Calculated properties

r²SCAN predicts that the point defect v(Pb)^{0} in tetragonal Tb2Pd2Pb [P4/mbm, tetragonal] (Pb-rich) (remark: ends as Pd on Pb's site, 4.8 Å from a vacancy of Pd) has a change of net moment without 4f moments of 0.0 μB.